First-principles data

- W6Mo (Fmmm), Ta_Mo, 14.3% Ta: r2SCAN+SOC average DOS within approximately ±0.4 eV of the Fermi level 0.401 states/eV per atom
- Cr3C2 (R-3c), (0001) face, 9.1 Å film: SG4 work function 5.57 eV